Task: estimate the DFT-r2SCAN result for the (001) CrB-type niobium monoboride surface [No. 63].
Answer: electron work function 3.41 eV
Experimentally, NbB (Cmcm) has a work function of 3.61 eV (298 K).

Task: estimate the r²SCAN+U result for Mg2NiO3 [No. 12].
Answer: density ρ 4.66 g cm⁻³ and E_hull (compound itself excluded from the hull) 7 meV/atom

Task: estimate the DFT-r2SCAN result for BFe4Tm [No. 191].
Answer: density ρ 8.70 g cm⁻³, E_hull (compound itself excluded from the hull) 15 meV/atom and D(EF) 0.37 per eV per atom

Task: estimate the DFT-r2SCAN result for Ge3InSr2 [No. 62].
Answer: average energy of a set of vacancies 1.13 eV

Task: estimate the B3LYP result for In8SnSi7O28 [Cm].
Answer: ΔEf -2.30 eV/atom

Task: estimate the DFT-r2SCAN result for NTiZnZr [No. 63].
Answer: volume per atom 13.9 Å³/atom

Task: estimate the r²SCAN+rVV10 result for the (101) Bi2Ca surface [No. 63].
Answer: electron work function 3.71 eV

Q: What does RPBE give for the (11-21) GdInMg surface [No. 189]?
A: The ΔE_H (RPBE) is -0.74 eV, the E_ads of OH (RPBE) is -2.16 eV and the ΔE_H* − ΔE_OH* from RPBE is 1.41 eV.